Simulation summary

Y$_4$NiPt$_3$ in Pm by r²SCAN => formation enthalpy -1.1 eV per atom
KYSiSe4 in P21 by r2SCAN+rVV10 => mass density 4.09 g/cc, formation energy with respect to competing phases -35 meV atom⁻¹, crystal binding energy relative to isolated atoms 4.41 eV per atom
RbBiMgMnO$_6$ in P312 by r2SCAN+rVV10 => largest local moment 2.54 μ_B, μ$_{0M}$ 0.00 T, lowest energy among non-FM spin configurations, referenced to FM -21 meV per magnetic atom
MnCoSi in P-62m by r²SCAN => net magnetization 1.4 μB per atom
NaCu3ZrS4 in P-43m by r²SCAN => mass density 3.78 g/cc, formation energy with respect to competing phases 112 meV atom⁻¹, crystal binding energy relative to isolated atoms 4.27 eV per atom
MnSbF8 in C2, double counting: following, kelvin: 600 by PBEsol+DMFT at 600 K, paramagnetic => calculated paramagnetic-phase band gap from dynamical mean-field theory 3.5 eV, largest long-time local moment (z component, paramagnetic DMFT) 3.9 μ_B, maximum instantaneous local moment along a single axis (DMFT) 3.98 μ_B
BiSbBr$_2$ in C2/m by HSEsol => volume 34 A^3/atom
MnRhO$_4$ in Cmmm by r²SCAN => volume 10 A^3/atom
CsInI4 in I41/a by HSEsol => calculated bandgap 3.3 eV
TlICl$_4$ in Cccm by r²SCAN => volume 40 A^3/atom
AgInGeSe$_4$ in I$\bar{4}$ by HSE06+D3 => calculated lowest direct bandgap 1.93 eV, mass density 5.80 g/cc, formation energy with respect to competing phases -21 meV atom⁻¹
GdCu$_2$O$_4$ in C2/c, element: Li by r²SCAN => avg. E$_{bind}$ of interstitial Li 1.75 eV per atom, average Li insertion potential vs. Li metal 1.75 V, volume expansion upon Li insertion 29.3 %, decomposition energy after filling with lithium (negative if stable) 151 meV atom⁻¹
TlNiCl$_3$ in Pm$\bar{3}$m, transition: Néel by r2SCAN linear response, mean field => molecular-field Néel point from a linear-response calculation 632 K
Na$_5$Fe$_4$O$_9$ in Imm2 by r2SCAN+U => volume 14 A^3/atom
MnS in P6$_3$/mmc by HSE06 => calculated bandgap 2.2 eV
LiTaN$_2$ in P$\bar{3}$m1 by HSE06 => calculated bandgap 2.2 eV